Formula; Case; Theory; Remark; Initial-state Zn 1s core-level shift (CLS) from the mean Zn binding energy in the defect-free film [eV]; Initial-state ΔBE(Zn 1s) vs. the same atom without the defect [eV]
amorphous mixed oxide of indium, gallium and zinc in the atomic proportions 1:1:4; "Zn atom (bonded to 4 O and 1 H; to 4 O without the defect; 1.87 Å from the defect) at interstitial H (charge -1; as H on metal; nearest metals Zn at 1.6 Å, Zn at 1.9 Å, Zn at 2.6 Å, Zn at 2.8 Å and Zn at 2.9 Å)"; DFT-r2SCAN; "not checked against measurements; a learned potential made the glass; usually not the lowest form at this charge; includes a lasting rearrangement of the glass; without the cell's charged background, about 0.2 eV higher per unit of positive charge; with the core hole its sign may differ"; 0.35; 0.46
low-density a-InGaZnO₄ (ρ = 5.24 g/cm³); "Zn atom (bonded to 4 O; to 5 O without the defect; 2.65 Å from the defect) at an O vacancy holding one H (charge +1; as H on metal; the missing O was bonded to 2 Ga and 1 Zn; nearest metals Ga at 1.9 Å, Zn at 2.7 Å, Ga at 3.1 Å, Zn at 3.2 Å and Ga at 3.3 Å)"; DFT-r2SCAN; "not checked against measurements; a learned potential made the glass; without the cell's charged background, about 0.2 eV higher per unit of positive charge; with the core hole its sign may differ"; 0.47; 0.27